Compound & Space group & Case & Functional & Remark & Result \\
\hline
CaAl2B2O7 & R32 & P = 2 GPa & DFT-PBEsol & - & ⟨ε∞⟩ 2.540; mean long-wavelength refractive index 1.594; birefringence (ne − no) -0.077 \\
MgHgZn2TeSe3 & Cm & - & DFT-PBEsol & doubtful & ⟨ε∞⟩ 8.150; mean long-wavelength refractive index 2.855 \\
Rb2AlH5 & P4/mmm & - & HLE16 & - & ⟨ε∞⟩ 2.518; mean long-wavelength refractive index 1.587; birefringence (ne − no) 0.121 \\
InGaAl2P4 & Cm & - & GAM & - & ⟨ε∞⟩ 8.205; mean long-wavelength refractive index 2.864 \\
KNa2H3 & Immm & - & r2SCAN+D4 & - & ⟨ε∞⟩ 2.728; mean long-wavelength refractive index 1.652 \\
RbBrF2 & P6_3/mmc & - & DFT-PBEsol & - & ⟨ε∞⟩ 2.174; mean long-wavelength refractive index 1.474; birefringence (ne − no) 0.199 \\
ordered Cd0.25Mg0.75S0.5Te0.5 & Pm & - & DFT-PBEsol & doubtful & ⟨ε∞⟩ 5.603; mean long-wavelength refractive index 2.367 \\
CdGa4P4Se & R3m & - & DFT-PBEsol & doubtful & ⟨ε∞⟩ 10.39; mean long-wavelength refractive index 3.223 \\